First-principles data

Within r2SCAN with HSE06 band edges, Ge on C's site in 3C-SiC (F-43m) (remark: a further charge may be stable) is found to have a maximum stable charge state, q_max of 1 e and a lower end of the stable charge-state range of 0.00 e.
A Bi-on-Zr substitution (Bi_Zr) in ZrHfO₄ (P2₁, monoclinic) (ordered alloy) was studied in HSE06 (remark: this method missed its lab check), where its maximum stable charge state, q_max equals 1 e and its lower end of the stable charge-state range equals -1 e.
Within r2SCAN with HSE06 band edges, interstitial Ti in α-Ga2O3 (R-3c) (remark: a lower state may be missing; the guest may have taken a host atom's site; a further charge may be stable) is found to have a maximum stable charge state, q_max of 4 e.
A Hf-on-Si substitution (Hf_Si) in sinoite (Si₂ON₂) was studied in DD-RSH-CAM, where its maximum stable charge state, q_max equals 1 e.
Within DD-RSH-CAM, interstitial As (Asᵢ) in GeSi₃ (P4̄m2, tetragonal) (ordered alloy) (remark: a lower state may be missing; this method missed its lab check) is found to have a maximum stable charge state, q_max of 1 e and a lower end of the stable charge-state range of -1 e.
Interstitial H (Hᵢ) in 3R-MoS₂ was studied in HSE06 (remark: a lower state may be missing; not checked against measurements), where its maximum stable charge state, q_max equals 1 e and its lower end of the stable charge-state range equals -1 e.
Within HSE06, a S-on-N substitution (S_N) in AlN (remark: this method missed its lab check) is found to have a maximum stable charge state, q_max of 1 e and a lower end of the stable charge-state range of 0.00 e.
Within HSE06, vanadium (V, which isn't a vacancy) on C's site in C (Fd-3m) (remark: this method missed its lab check) is found to have a maximum stable charge state, q_max of 1 e and a lower end of the stable charge-state range of -1 e.